{"formula": "GaS", "sg": "P63/mmc", "case": "starting model isostructural with NiAs", "xc": "PBEsol", "remark": "doubtful: it includes the strain energy of another functional's geometry", "energy relative to the P-6m2 phase [meV/atom]": 249.9}